At the r2SCAN level, CsK$_{2}$As in No. 225 shows a density of 3.36 g/cm³, an energy above competing phases of 3 meV/atom and a cohesive energy of 1.76 eV/atom. At the r2SCAN+rVV10 level, InF in P4/nmm shows a density of 6.03 g/cm³, a cohesive energy of 3.64 eV/atom and a states at Fermi level of 0.076 per eV per atom.